Simulation summary

| Formula | Case | Functional | Remark | Closest W-Al separation at the solute atom [Å] | Closest W-Sc separation at the solute atom [Å] | Q_Bader(W solute) [e] | Hirshfeld magnetic moment of the W solute [μ_B] | V_Vor(W solute) [Å³] |
|---|---|---|---|---|---|---|---|---|
| W substituting for Al at the coincidence interface of Al3Sc(111) with O-terminated α-quartz SiO2(0001) | most stable site, one solute atom per 0.87 nm², matched at 3:4 surface cells, rotated by 30°, SiO2 strained by 1.7% and 1.7% | r2SCAN | an idealized interface, with no sites tried inside the SiO2; the partner has distorted; a lower structure may exist | 2.59 | 2.78 | -2.24 | 0.00 | 16.4 |